- ordered MgSn0.75Ge0.25Sb2 [P1]: PET-OMAD-S (machine-learned potential) (remark: without LO-TO splitting) highest optical phonon frequency at Γ 259 cm-1
- Al2Co [Fm-3m]: r2SCAN meta-GGA (remark: without LO-TO splitting) highest optical phonon frequency at Γ 332 cm-1
- ordered BiScS0.5Te2.5 [R3m]: r2SCAN+rVV10 (remark: without LO-TO splitting) highest optical phonon frequency at Γ 250 cm-1
- ε-Ti2N, +0.75% uniaxial strain along [110]: GFN1-xTB (tight binding) (remark: without LO-TO splitting) highest optical phonon frequency at Γ 362 cm-1
- RhAuZr [I4mm]: DFT (PBEsol) (remark: without LO-TO splitting) highest optical phonon frequency at Γ 187 cm-1
- C5P4 [R3c]: r2SCAN+D3(BJ) (remark: without LO-TO splitting) highest optical phonon frequency at Γ 1556 cm-1
- ordered Rb0.5K0.5BrF [Cmcm], -1.5% biaxial strain in the (100) plane: DFT (PBEsol) (remark: without LO-TO splitting) highest optical phonon frequency at Γ 317 cm-1
- ordered Mg0.4Zn0.6Se0.8Te0.2 [R3m]: SevenNet-0 (machine-learned potential) (remark: without LO-TO splitting) highest optical phonon frequency at Γ 304 cm-1